Simulation summary

Crystal  Space group  Functional  Electron mass (at 7° from [1−10]) [m_e]  Electron mass (at 6° from [110]) [m_e]  Electron mass (at 6° from the normal to the ab plane) [m_e]
C20H10O4  P-1  r2SCAN+rVV10  2.7  11  32